Calculated properties

| crystal | symmetry | case | theory | remark | result |
|---|---|---|---|---|---|
| the aqueous cleavage of the Si-N bond of Si(NHSiH3)2(OH)-NHSiH3 (a cluster model of silicon nitride) by water (helped by H2SO4) | - | 3 further explicit waters, etchant at 1 mol/L, its parts already together, associative path | LC-ωPBE-D3(BJ)/SMD//B3LYP-D4 | this method missed its lab check | Gibbs energy of the reactant complex relative to the separated reactants (25 °C) 8.2 kJ/mol |
| short-circuited Al(111)/wurtzite AlN(0001)/Al(111) capacitor | - | 12 cation planes thick, fcc Al strained to fit the film, abrupt single-domain model | r2SCAN+rVV10 | the same calculation in HSE06 missed its lab check; an electrode reconstructed | electron barrier (interface that the polarization points away from) 2.23 eV; electron barrier (interface that the polarization points toward) 2.35 eV; hole barrier (interface that the polarization points away from) 2.70 eV; hole barrier (interface that the polarization points toward) 2.58 eV |
| Ga_Si near the SiO2/GaN polar-face interfaces | - | 5.7 Å into the amorphous SiO2 from interface 2, the N face, (000-1), of GaN against SiO2, at a site bonded to 4 O | HISS | one site in one model; shallow levels aren't counted | stable charge with the Fermi level at the VBM of GaN 0.00 e; stable charge with the Fermi level at the CBM of GaN -1 e |
| rutile TiO2 | P42/mnm | F on O's site next to F on O's site, charge +1, spin 1/2, about C1 symmetry, nucleus: Ti with 6 O at 1.86 to 2.03 Å, 2.87 Å from the atom with the most spin | DD-PBE0 on HSE06 geometries | this charge is never the stable one | net spin on the atom (in its Voronoi cell) 0.105 electrons |
| alpha-Al2O3 | R-3c | Ge on Al's site next to La on Al's site, charge +2, spin 1/2, about C1 symmetry, nucleus: Al with 6 O at 1.78 to 2.03 Å, 1.99 Å from the atom with the most spin | HSE06 | the isotropic part lacks core polarization | isotropic ²⁷Al hyperfine coupling a -13.0 MHz; axial ²⁷Al hyperfine coupling b (A∥ = a + 2b) 0.65 MHz |
| amorphous InGaZnO_x (In/Ga/Zn molar ratio 2/1/1) | - | In atom (bonded to 6 O; to 7 O without the defect; 2.37 Å from the defect) at an O vacancy with one H 3.4 Å away (charge -1; as H on metal; the missing O was bonded to 3 In and 1 Zn; the metals nearest to the vacant site are Ga at 1.6 Å, In at 1.7 Å, In at 2.4 Å, Zn at 3.0 Å and In at 3.6 Å) | r2SCAN | such values missed their lab check, which had only other elements; a learned potential made the glass; metals trap two of the electrons, and in HSE06 such forms are almost never as stable as charge +1 | quadrupole coupling C_Q of ¹¹⁵In 175 MHz; field-gradient asymmetry η 0.56 |
| In_P near the Al2O3/In-terminated InP(001) interface | - | 4.7 Å into the InP from interface 2, the lower cation-terminated (001) face of InP against Al2O3, at a site bonded to 4 In | HSE06 | one site in one model; this method missed its lab check | isotropic In-115 hyperfine coupling of the atom with the most spin (charge state +1) -153.4 MHz |
| amorphous InGaZnO_x (In/Ga/Zn molar ratio 4/1/1) | - | O atom (bonded to 2 In, 1 Ga and 1 Zn; 3.03 Å from the defect) at an O vacancy holding two H (charge +2; as one H on metal and a hydroxyl; the missing O was bonded to 4 In; nearest metals In at 2.1 Å, In at 2.3 Å, In at 2.5 Å, In at 2.6 Å and Ga at 3.3 Å) | HSE06 on r2SCAN geometries | such values missed their lab check; a learned potential made the glass; the sign means little, as η is near 1 | quadrupole coupling C_Q of ¹⁷O -3.57 MHz |
| Ru2Al3 | I4/mmm, no. 139 | vacancy-assisted manganese migration, on Al's site, paired with a vacancy of Al | r2SCAN | - | Bader charge of Mn (in the lowest state) 0.71 e; magnetic moment of Mn (in the lowest state) 3.35 μB; relaxation volume (in the lowest state) -6.1 Å³; shortest Mn-Ru distance (in the lowest state) 2.64 Å; shortest Mn-Al distance (in the lowest state) 2.74 Å |
| polar orthorhombic (Pca21) HfO2 with Tm on 12.5% of the cation sites and compensating vacancies on 3.12% of the O sites | - | stress-free, one quasi-random Hf28Tm4O62 cell, uniform polarization reversal through the tetragonal structure | PBEsol | not checked against measurements | switching barrier 36.5 meV per formula unit; energy of the reversed state relative to the start, with the dopants left in place 31.0 meV per formula unit; spontaneous polarization (half the charge switched along c) 39.0 μC/cm² |
| 5-layer stack of H-MoTe2 in AbA BcB AbA BcB CaC stacking | - | sites lettered from the bottom, anions in capitals | r2SCAN+rVV10 | not checked against measurements | theoretical band gap 0.99 eV |
| reaction SiH3N(CH3)2* → N(CH3)2* + SiH3* on Si-terminated MnP-type RhSi(011) (axes b < a < c) precovered with 7.6 Cl per nm² | - | 1.58 nm² cell | harmonic transition-state theory on RPBE//rev-vdW-DF2 | any barrier to entering the layer is left out; may be too fast, as any rise to the separated fragments isn't counted | log10 of the reaction probability per collision from the gas (300 °C, if the layer doesn't block it) -22.6 |
| heavily Mn-doped 4H-SiC (P6_3mc) with 6.25% substitution on the C sublattice (3.0×10²¹ cm⁻³) | - | periodic array of neutral dopants, site beside 4 Si (hexagonal), at the undoped r2SCAN lattice, site symmetry m, no spin-orbit coupling | r2SCAN | not checked against measurements; another form is close in energy, and other methods may prefer it | theoretical mean energy of the lowest minority-spin impurity band in the gap (above the valence band edge) 0.13 eV; theoretical bottom of the lowest minority-spin impurity band in the gap (above the valence band edge) -0.29 eV; theoretical top of the lowest minority-spin impurity band in the gap (above the valence band edge) 0.40 eV; filling of the lowest minority-spin impurity band in the gap 100 %; share on Mn of the lowest minority-spin impurity band in the gap 49 %; share on Mn's neighbors of the lowest minority-spin impurity band in the gap 21 % |
| clean C54-TiSi2(001) slab | - | Si atom (bonded to 3 H and N, and to Ti of the surface) of intact adsorbed SiH3(NiPr2), coverage 0.64 per nm² | r2SCAN+rVV10 | the thin slab distorts; the surface is metastable, as it has a lower form; a bond of the surface opens | shortest bond length Si-H 1.50 Å; longest bond length Si-H 1.70 Å; bond length Si-N 1.74 Å; bond length Si-Ti (to the surface) 2.62 Å; height above the adsorbate-free surface's top heavy atom 2.1 Å |
| gold (Au) | Fm-3m, no. 225 | Hf_Au at the 60° 1/2⟨110⟩ dislocation, Burgers vector 1/2⟨110⟩, line along ⟨110⟩, glide plane (111), one defect per 8.7 Å of line | PBEsol | - | distance from Hf to its nearest atom (at the core) 2.82 Å; Löwdin charge of Hf (at the core) -0.13 e; distance of its best site from the core's centre 3.0 Å; excess Voronoi volume of its best site in the clean core 3.0 % |
| Ge(111), with one F on each top Ge atom | - | etch step Cl2(g) → Cl (on a further Ge) + Cl (on a further Ge), with the surface's Ge-Ge and Ge-Ge parted, and Ge-F formed (the first reaction of Cl2 near the Ge-Ge back bond of (*Ge)GeF3; once the site has reacted with 2 F2), 1.25 nm² cell | HSE06-D3(BJ)//r2SCAN+rVV10 | not checked against measurements; a ligand bridges two atoms, which the equation doesn't show; an adsorbed atom starts beneath the surface | reaction energy (from the separated reactants to the product) -0.83 eV |
| substitutional N on the O site near the interface of Al2O3 on Al0.25Ga0.75N(0001) | - | 1.7 Å into the amorphous Al2O3 from interface 2, the N face, (000-1), of Al0.25Ga0.75N against Al2O3, at a site bonded to 3 Al, Fermi level at the VBM of Al0.25Ga0.75N, against N2 molecules and O2 molecules | HSE06 | one site in one model; includes a wider rearrangement of the stack; not converged with the cell's size; not checked against measurements | formation energy (charge +2) 3.59 eV |
| amorphous Ga-Zn oxide (Ga:Zn = 5:1) | - | Ga atom (bonded to 4 O; 3.95 Å from the defect) at interstitial H (charge +1; as a hydroxyl; nearest metals Ga at 2.3 Å, Ga at 2.4 Å, Ga at 2.5 Å, Ga at 2.6 Å and Ga at 3.4 Å) | r2SCAN | such values missed their lab check; a learned potential made the glass; includes a lasting rearrangement of the glass | quadrupole coupling C_Q of ⁷¹Ga -8.7 MHz; field-gradient asymmetry η 0.77 |
| MgO | Fm-3m | Al on Mg's site next to Ti on Mg's site, charge 0, spin 3/2, about C2v symmetry, nucleus: O with 5 Mg at 2.00 to 2.10 Å and 1 Ti at 2.23 Å, 2.23 Å from the atom with the most spin, mean of 2 alike, the higher in isotropic coupling's size of 2 such | DD-PBE0 on HSE06 geometries | - | isotropic ¹⁷O hyperfine coupling a -1.94 MHz; axial ¹⁷O hyperfine coupling b (A∥ = a + 2b) 1.28 MHz; quadrupole coupling eQVzz/h of ¹⁷O -0.08 MHz; net spin on the atom (in its Voronoi cell) 0.072 electrons |
| As dangling bond with one As, one Ga and one In back-bond near the Al2O3/As-terminated In0.5Ga0.5As(001) interface | - | 1.3 Å into the In0.5Ga0.5As from interface 1, the upper As-terminated (001) face of In0.5Ga0.5As against Al2O3, total charge 0, reaction: As-H → bare As + H on a nearby anion | HISS + transition-state theory with a kT/h prefactor | one path at one site in one model; the products have a lower arrangement; not checked against measurements | log10 of the zero-point-corrected reverse rate per second (at 125 °C) 9.4; log10 of the zero-point-corrected reverse rate per second (at 400 °C) 11.1 |
| amorphous HfO2 on monolayer WSe2 | - | Se atom (bonded to 3 W at 2.50 Å; 3.5 Å from the defect's centre; 1.4 Å into the monolayer WSe2 from the other interface) at a Se vacancy (charge -1; spin moment 1 μB; 1.6 Å into the monolayer WSe2 from the interface) in a stack | HSE06 on HSE06+D3(BJ) geometries | one small model of the interface | intrinsic-atomic-orbital (IAO) charge of Se (ground state) -0.15 e |
| Si(100)-(2×1) with the dangling bond of every dimer atom saturated by one H | - | C atom (in C5H5; bonded to H and 2 C; one of 4 alike) of the adsorbed product of the step Si-H* + CoCp2 → Si-C5H5* + CoH(C5H5), coverage 0.85 per nm² | HSE06 ΔSCF on r2SCAN+rVV10 geometries | the product may have lower forms | core-level C 1s binding energy (from the vacuum level of the adsorbate-free surface, calibrated to one measured line) 288.79 eV |
| amorphous InGaZnO_x (In/Ga/Zn molar ratio 2/3/1) | - | In atom (bonded to 6 O; 3.33 Å from the defect) at interstitial H (charge -1; as H on metal; nearest metals Ga at 1.6 Å, In at 1.9 Å, Ga at 2.9 Å, In at 3.3 Å and Ga at 3.4 Å) | HSE06 on r2SCAN geometries | such values missed their lab check, which had only other elements; a learned potential made the glass; usually not the lowest form at this charge; includes a lasting rearrangement of the glass | quadrupole coupling C_Q of ¹¹⁵In 91 MHz |
| Ta2AlC | P63/mmc, no. 194 | gold interstitial defect | r2SCAN | not checked against measurements | solution energy (against bulk Au) 1.32 eV |
| cubic dysprosia | - | chromium interstitial defect, with the pure elements as reservoirs | HSE06 | a lower state may be missing; a hybrid suits this metal reservoir poorly; the guest's 4f shell is frozen; not checked against measurements | formation energy with Fermi level in mid gap 1.41 eV; most stable charge with Fermi level in mid gap 3 e; formation energy with Fermi level at valence band top (charge +4) -7.17 eV; formation energy with Fermi level at valence band top (charge +3) -6.79 eV; formation energy with Fermi level at valence band top (charge +2) -3.93 eV; formation energy with Fermi level at valence band top (charge +1) 0.20 eV |
| alpha-quartz silica | P3221, no. 154 | gallium–tin complex (Ga_{Si}–Sn_{Si}), charge 0, spin 1/2, about C1 symmetry, nucleus: Si with 4 O at 1.60 to 1.62 Å, 3.79 Å from the atom with the most spin | r2SCAN on HSE06 geometries | the isotropic part lacks core polarization | isotropic ²⁹Si hyperfine coupling a 7.09 MHz; axial ²⁹Si hyperfine coupling b (A∥ = a + 2b) -0.44 MHz |
| monoclinic HfO2 | P21/c | In on Hf's site next to interstitial H, net spin 1 μB at charge +1 and 0 μB at charge 0 | HSE06 | the host also self-traps holes; from an extrapolated curve; such barriers missed their lab check, and real ones can be far lower | classical capture barrier from the configuration-coordinate curves (hole capture at charge 0) 0.14 eV; Marcus capture barrier (hole capture at charge 0) 0.17 eV |
| gaseous RuH2(CO)2 | - | name: dicarbonyldihydridoruthenium | binary-encounter-Bethe (BEB) theory on G0W0 levels//ωB97X-D3(BJ) | not checked against measurements | electron-impact ionization rate coefficient (Maxwellian electrons, kT = 2 eV) 5.3e-16 m³/s; electron-impact ionization rate coefficient (Maxwellian electrons, kT = 3 eV) 3.6e-15 m³/s; electron-impact ionization rate coefficient (Maxwellian electrons, kT = 5 eV) 2e-14 m³/s; electron-impact ionization rate coefficient (Maxwellian electrons, kT = 10 eV) 9.7e-14 m³/s |
| TaF3(NH2)⁺ formation from gas-phase TaF4(NH2) (e⁻ + TaF4(NH2) → TaF3(NH2)⁺ + F + 2e⁻) | - | - | CCSD(T)//ωB97X-D3(BJ) | not checked against measurements | thermochemical threshold energy at 0 K 13.06 eV |
| reaction N2* → 2 N* on Sc/Si-terminated ScSi(010) (axes c < a < b) | - | - | rev-vdW-DF2 | not checked against measurements | reaction energy (each species adsorbed separately) -1.14 eV |
| single Pt atom adsorbed at a close-packed step of Ag(100) | - | - | r2SCAN+rVV10 | the adatom is metastable, as it's lower once it enters or rearranges the surface | energy at the step's foot relative to the terrace -0.447 eV |
| monoclinic zirconium dioxide | P21/c, no. 14 | scandium–scandium complex (Sc_{Zr}–Sc_{Zr}), charge -1, spin 1/2, about C1 symmetry, nucleus: O with 3 Zr at 2.05 to 2.20 Å, 2.72 Å from the atom with the most spin | r2SCAN on HSE06 geometries | this charge is never the stable one; in a test radical the isotropic part was over 25% off the all-electron value | isotropic ¹⁷O hyperfine coupling a -13.0 MHz; axial ¹⁷O hyperfine coupling b (A∥ = a + 2b) -10.5 MHz |